Computed values

We ran HSE06 on rhombohedral InAl4PSb4 (R3m) and found that its theoretical smallest direct gap is 0.338 eV and its hole mass (harmonic mean over directions) is 0.199 m_e. We ran MACE-MPA-0 (machine-learned potential) on RuCoNiAl3 (P4mm) (+1% biaxial strain in the (110) plane) and found that its energy relative to the unstrained cell is 2.701 meV/atom and its mean in-plane stress, positive in tension is 3.391 GPa. We ran optB88-vdW on rhombohedral In3Ga2P4Sb (R3m) and found that its energy of formation is -0.2 eV per atom. We ran HSE06 on CdSnAsSb (I212121) and found that its volume is 31 Å³ per atom. When tetragonal LaCoSn5 (P4/mmm) is calculated with PBEsol, the lowest optical phonon at the zone centre (negative if imaginary) is 40.04 cm⁻¹. When Rb3LaCl6 (R-3) is calculated with r²SCAN+D3(BJ)-ATM, the lowest optical phonon at the zone centre (negative if imaginary) is 51.19 cm⁻¹, the mean electronic relative permittivity is 2.346, the long-wavelength refractive index (mean over directions) is 1.532 and the birefringence (extraordinary less ordinary index) is 0.011. We ran MACE-MPA-0 (machine-learned potential) on monoclinic Gd2Si2O7 (C2/m) ((100) in-plane biaxial strain of +1.5%, no out-of-plane cell relaxation) (remark: without LO-TO splitting) and found that its top optical phonon is 1007 cm⁻¹. When tetragonal Nb2RuNiSn2 (I-42d) is calculated with LDA (remark: doubtful: it includes the strain energy of another functional's geometry), the energy of formation is -0.3 eV per atom. When Si4GeSn3 (P2) (+2.4% uniaxial strain along [001]) is calculated with SOGGA, the density of states within about 0.2 eV of the Fermi level is 0.053 states/eV per atom, the energy relative to the unstrained cell is 3.263 meV/atom and the uniaxial stress, positive in tension is 1.822 GPa. We ran PBEsol on orthorhombic LaMgZn2 (Amm2) and found that its density of states within about 0.2 eV of the Fermi level is 0.546 states/eV per atom, its mean Fermi velocity is 3.752 10⁵ m/s, its shear modulus (Hill average) is 15.06 GPa, its Young's modulus (Hill average) is 40.50 GPa, its Drude plasma energy (mean over directions) is 3.269 eV and its resistivity times mean free path, ρλ (mean over directions) is 21.13 10⁻¹⁶ Ω m². We ran LDA on tetragonal Zr2SiGeO8 (I-4m2) (+2% equibiaxial strain in (110)) and found that its energy relative to the unstrained cell is 8.294 meV/atom and its mean in-plane stress, positive in tension is 5.974 GPa. When tetragonal Li6S2Se (I4/mmm) is calculated with LDA (VWN), the hole mass (harmonic mean over directions) is 0.689 m_e.